Calculated properties

Compound  Symmetry  Case  Method  Bulk modulus K [GPa]  lab value
diamond (carbon)  -  -  WC  429  bulk modulus = 443 GPa (diamond)
HfVN<sub>2</sub>  P4/mmm, No. 123  -  MACE-MPA-0 (machine-learned potential)  239  -
LuYOsCu  F-43m, No. 216  -  PBEsol  119  -
ZrZn<sub>2</sub>Al  P4/mmm, No. 123  -  MACE-MPA-0 (machine-learned potential)  120  -
Pd5CoSi2Ge  Pm  -  MACE-MPA-0 (machine-learned potential)  167  -
SC16 gallium monoarsenide  Pa-3, No. 205  -  PBEsol  68  GaAs (cubic, F-43m): bulk modulus = 75 GPa
ZrN  Fm-3m  on the lattice of TiN  PBEsol  648  unstrained ZrN (cubic rocksalt, Fm-3m): bulk modulus = 249 GPa
Cs<sub>2</sub>Pb<sub>2</sub>Br<sub>3</sub>I<sub>3</sub>  Pmmm, No. 47  -  PET-OMat-S (machine-learned potential)  17  -